According to ωB97M(2)//PBE0-D3(BJ), the gas-phase reaction TiCp(NMe2)3 + NH3 → Ti(NH2)(NMe2)3 + CpH (remark: not checked against measurements) has a reaction enthalpy at 298 K of 83.0 kJ/mol.
At the optB88-vdW//PBE0-D3(BJ) level, the gas-phase reaction SiF(CH3)3 → SiF(CH3)2 + CH3 (remark: not checked against measurements) shows a reaction enthalpy at 298 K of 374.5 kJ/mol.
At the r2SCAN-D4//PBE0-D3(BJ) level, the gas-phase reaction Al(CH3CH(CH2)CH3)I2 → Al(CH3CHCH2)I2 + CH3 (remark: not checked against measurements) shows a reaction enthalpy at 298 K of 287.4 kJ/mol.
At the PBE0-D3(BJ)//ωB97X-D3(BJ) level, the gas-phase abstraction Ru(C2H5)Cp(CO)2 + H → Ru(C2H4)Cp(CO)2 + H2 (remark: the same calculation in ωB97M-V missed its lab check on transition metals' reaction enthalpies) shows a reaction enthalpy at 298 K of -47.6 kJ/mol.
At the CCSD(T)//PBE0-D3(BJ) level, the gas-phase reaction GaMe2(NHiPr) → GaMe2(NH2) + propene (remark: not checked against measurements) shows a reaction enthalpy at 298 K of 65.4 kJ/mol.
According to PBE0-D3(BJ), the gas-phase reaction W(OiPr)6 + H2O → W(OH)(OiPr)5 + iPrOH (remark: not checked against measurements) has a reaction enthalpy at 298 K of 19.9 kJ/mol and a reaction entropy at 298 K and 1 bar of 62 J/(mol K).
At the r2SCAN-D4//PBE0-D3(BJ) level, the gas-phase reaction La(OiPr)3 + NH3 → La(NH2)(OiPr)2 + iPrOH (remark: not checked against measurements) shows a reaction enthalpy at 298 K of 91.6 kJ/mol.
According to r2SCAN+rVV10//PBE0-D3(BJ), the gas-phase reaction cod → cyclo[CCH2CH2CHCHCH2CH2CH] + H (cod: 1,5-cyclooctadiene) (remark: not checked against measurements) has a reaction enthalpy at 298 K of 409.3 kJ/mol.